LiLa5Si4ON10 [P1] by r²SCAN -> E(VB) − E(VB−1) 0.03 eV
GeP₄Rb₄S₁₂ [C2/c, No. 15] by r²SCAN+rVV10 -> E(VB) − E(VB−1) 0.00 eV
B₂Er₅F₉O₆ [C2/c, No. 15] by r²SCAN -> E(VB) − E(VB−1) 0.00 eV
Rb2Pt(OH)6 [R-3] by r²SCAN -> E(VB) − E(VB−1) 0.19 eV
C8H20N2O9 [C2/c] by r²SCAN+rVV10 -> E(VB) − E(VB−1) 0.00 eV
F₃Lu [Pm3̄m, No. 221] by r²SCAN -> E(VB) − E(VB−1) 0.00 eV
BaS₄Sr₃ [P4/mmm, No. 123] by r²SCAN+rVV10 -> E(VB) − E(VB−1) 0.00 eV
Ca₃O₈Ta₂ [Cmce, No. 64] by r²SCAN -> E(VB) − E(VB−1) 0.00 eV
Ba₂Se₄Si [Pnma, No. 62] by r²SCAN+rVV10 -> E(VB) − E(VB−1) 0.00 eV
La(CN2)F [Cmcm] by r²SCAN -> E(VB) − E(VB−1) 0.43 eV
HfNa₂O₁₂Te₃ [R3̄m, No. 166] by r²SCAN -> E(VB) − E(VB−1) 0.00 eV
Rb2PdBr3F [Amm2] by r²SCAN+rVV10 -> E(VB) − E(VB−1) 0.15 eV
Ca₅CrN₅ [C2/m, No. 12] by r²SCAN -> E(VB) − E(VB−1) 0.91 eV
IrO₈S₂Tl [P3̄, No. 147] by r²SCAN -> E(VB) − E(VB−1) 0.28 eV
Br₆K₃Tl [P2₁/c, No. 14] by r²SCAN+rVV10 -> E(VB) − E(VB−1) 0.00 eV
Ga₄O₈RaSr [Imm2, No. 44] by r²SCAN -> E(VB) − E(VB−1) 0.00 eV